{"formula": "UAu2Al", "sg": "Pnma", "xc": "r2SCAN", "g(E_F) [per eV per atom]": 0.66}
{"formula": "Zr2Rh4Ir2B", "sg": "I4/mmm", "xc": "r2SCAN", "g(E_F) [per eV per atom]": 0.55}
{"formula": "NiRu2Pt", "sg": "Pmma", "xc": "r2SCAN", "g(E_F) [per eV per atom]": 0.96}
{"formula": "V6Cr2Ga", "sg": "C2/m", "xc": "r2SCAN", "g(E_F) [per eV per atom]": 0.88}
{"formula": "ZrFe4Zn8", "sg": "I4/mmm", "xc": "r2SCAN", "g(E_F) [per eV per atom]": 0.61}
{"formula": "V4P2N", "sg": "Pbam", "xc": "r2SCAN", "g(E_F) [per eV per atom]": 0.62}
{"formula": "LaPt3Ga6", "sg": "P21/m", "xc": "r2SCAN", "g(E_F) [per eV per atom]": 0.32}
{"formula": "Gd2CoAl4Ge2", "sg": "I4/mmm", "xc": "r2SCAN", "g(E_F) [per eV per atom]": 0.22}
{"formula": "CaPdAs", "sg": "Pnma", "xc": "r2SCAN", "g(E_F) [per eV per atom]": 0.47}
{"formula": "CoSn4", "sg": "P3121", "xc": "r2SCAN", "g(E_F) [per eV per atom]": 0.34}
{"formula": "Ca4Ag2Zn", "sg": "R-3m", "xc": "r2SCAN", "g(E_F) [per eV per atom]": 0.94}
{"formula": "La2PtSn2", "sg": "C2/m", "xc": "r2SCAN", "g(E_F) [per eV per atom]": 0.63}
{"formula": "Mn4FeC2", "sg": "C2", "xc": "r2SCAN", "g(E_F) [per eV per atom]": 0.50}
{"formula": "FeGe3", "sg": "P-1", "xc": "r2SCAN", "g(E_F) [per eV per atom]": 0.24}
{"formula": "La2IrAuGa", "sg": "P21/m", "xc": "r2SCAN", "g(E_F) [per eV per atom]": 0.80}
{"formula": "BaCd2Ge2", "sg": "I4/mmm", "xc": "r2SCAN", "g(E_F) [per eV per atom]": 0.17}